Calculated properties

Within r2SCAN+rVV10, the reaction GeH4 → GeH3* + H* (opening one of the surface's Si-Si bonds) on Si(110) surface with each topmost Si atom capped by one hydrogen atom (slab cell with a surface area of 1.25 nm²) is found to have a length of the new Ge-Si bond in the product of 2.39 Å and a length of the new H-Si bond in the product of 1.49 Å.